Calculated properties

ZrS2 [#166], +2% biaxial (0001) strain at constant perpendicular cell length | rev-vdW-DF2 | computed band gap 0.86 eV [experimental value: unstrained ZrS2 (C6, P-3m1): band gap = 1.68 eV (indirect)]
ordered Ba0.8Ca0.2Te [#139] | PBE0 | computed band gap 2.90 eV
ordered Cd0.25Zn0.75Se0.25Te0.75 [#38] | PBEsol+D3 | computed band gap 0.77 eV
B3Al2As4Sb [#160] | HSE03 | computed band gap 0.77 eV